Simulation summary

When Hg$_{2}$GeSiP$_{4}$ (I-4, No. 82) is calculated with MACE-MPA-0+D3(BJ) (machine-learned potential), the isotropic shear modulus μ (Hill approximation) is 27.84 GPa, the modulus of elasticity (Hill average) is 75.43 GPa, the second-order elastic constant C$_{11}$ is 116.6 GPa, the second-order elastic constant C$_{12}$ is 78.33 GPa, the second-order elastic constant C$_{13}$ is 73.37 GPa and the second-order elastic constant C$_{33}$ is 99.32 GPa.
We ran PBEsol on TiNbMo$_{4}$Ru$_{2}$ (R-3m, No. 166) and found that its compression modulus is 254 GPa.
We ran PBEsol on a neutral Pd vacancy (next to 4 Hf and 8 Pd) in HfFePd6 (P4/mmm) (32-atom cell) and found that its density of states within about 0.4 eV of the Fermi energy is 0.709 states/eV per atom, its DOS spin polarization near E$_{F}$ is -33.47 %, its total spin magnetic moment of the cell is 17.09 μB and its largest atomic spin magnetic moment is 3.336 μB.
We ran r2SCAN+D3(BJ)+SOC on a nanosheet of HgB$_{2}$C$_{8}$N$_{8}$ (P-3m1, No. 164) (2 monolayers) and found that its energy of cleavage is 0.38 J/m².
When a nanosheet of TeSe$_{2}$ (C2, No. 5) (2 monolayers) is calculated with rVV10, the E$_{vac}$ − E$_{VBM}$ is 5.28 eV.
We ran r2SCAN on Rb$_{2}$Al$_{2}$SeS$_{3}$ (P1, No. 1) and found that its volume is 29.4 Å3/atom.
We ran MS2 on the (010) surface of RbBeCl3 (Cmc21) (13.7 Å film) (remark: doubtful: it includes the strain energy of another functional's geometry) and found that its surface formation energy is 0.11 J/m².
We ran PBEsol on the (100) surface of Sc2Al3Ge2 (C2/m) (4.8 Å film) and found that its density of states within about 0.2 eV of the Fermi energy is 0.580 states/eV per atom.
When the (010) surface of Ga4Se3Te3 (Cm) (4.0 Å film) is calculated with r2SCAN+rVV10, the CBM depth below vacuum is 3.84 eV.
When a sheet of 12H-CdI2 (P-3m1) (1 layer) is calculated with PET-MAD-S 1.6+D3(BJ) (machine-learned potential), the E$_{form}$ is -0.89 eV atom⁻¹.
When a neutral Al vacancy (VAl) (site 1 of 3) in TiRh$_{6}$Al$_{5}$ (Cmmm, No. 65) (36 atoms per supercell) is calculated with r2SCAN, the density of states within about 0.4 eV of the Fermi energy is 0.294 states/eV per atom.
When CaBSi (P-6m2, No. 187) is calculated with WC, the density of states within about 0.2 eV of the Fermi energy is 0.341 states/eV per atom and the average Fermi velocity is 6.023 10⁵ m/s.
When the Ti$_{5}$Si (100) surface (Cmmm, No. 65) (9.8 Å thin film) is calculated with BEEF-vdW, the WF is 4.04 eV.
When ordered In$_{0.5}$Ga$_{0.5}$Bi (I-42d, No. 122) is calculated with PET-MAD-S 1.6 (machine-learned potential), the lowest optical phonon frequency at Γ (imaginary shown as negative) is 35.44 1/cm.
When a neutral Ni-on-Rh antisite (NiRh) (site 1 of 3) in Rh$_{5}$Ni$_{2}$ (I4/mmm, No. 139) (Ni-rich environment, 35 atoms per supercell) is calculated with PBEsol, the formation energy E$_{f}$ is 0.26 eV.
When the Ti$_{3}$Nb$_{2}$Ru$_{5}$ (101) surface (P4/mmm, No. 123) (6.0 Å thin film) is calculated with r2SCAN, the WF is 3.98 eV.
When InGa$_{3}$AsBiSb$_{2}$ (Fmm2, No. 42) is calculated with r2SCAN, the density of states within about 0.4 eV of the Fermi energy is 0.056 states/eV per atom and the excess enthalpy over a mechanical mixture of Pmm2 InGa$_{3}$AsSb$_{3}$ and Pmm2 InGa$_{3}$AsBi$_{3}$ is 3.344 meV per atom.
When a Br-on-S substitution (BrS) (site 1 of 7) in Nb$_{2}$Mo$_{2}$S$_{7}$Se (P3m1, No. 156) (site fraction 1/21) is calculated with PET-OMAD-S (machine-learned potential) (remark: doubtful: it includes the strain energy of another functional's geometry), the energy of substitution is -0.29 eV.
When Hf2TiCu4Si4 (Immm) is calculated with SOGGA11, the calculated energy band gap is 0.00 eV.
We ran PBEsol on MgSc$_{2}$Ge$_{2}$ (P4/mbm, No. 127) and found that its density of states within about 0.2 eV of the Fermi energy is 0.344 states/eV per atom, its isotropic shear modulus μ (Hill approximation) is 65.90 GPa, its modulus of elasticity (Hill average) is 157.4 GPa, its second-order elastic constant C$_{11}$ is 157.2 GPa, its second-order elastic constant C$_{12}$ is 49.46 GPa and its second-order elastic constant C$_{13}$ is 54.71 GPa.
We ran PBEsol on BaMg$_{2}$P$_{2}$O$_{8}$ (P-3, No. 147) and found that its isotropic shear modulus μ (Hill approximation) is 23.90 GPa, its modulus of elasticity (Hill average) is 64.58 GPa, its second-order elastic constant C$_{11}$ is 110.5 GPa, its second-order elastic constant C$_{12}$ is 57.59 GPa and its second-order elastic constant C$_{13}$ is 53.53 GPa.
When a C-on-Ga substitution (CGa) in Ga$_{2}$S$_{2}$Te (I4$_{1}$md, No. 109) (site fraction 1/16) is calculated with HSE06, the cell parameter a is 7.134 Å, the length of lattice vector c is 10.08 Å, the average nearest-neighbor distance at the 4-coordinate dopant site is 2.062 Å and the per-atom volume change ΔV/V$_{0}$ is -2.837 %.
We ran mBEEF on Cs$_{4}$Sn$_{3}$PbBr$_{12}$ (I4/m, No. 87) and found that its orientationally averaged effective hole mass (harmonic average) is 0.139 m_e.
When CsKNa2Te2 (P21/m) is calculated with GW (G0W0 from PBEsol), the calculated energy band gap is 3.19 eV.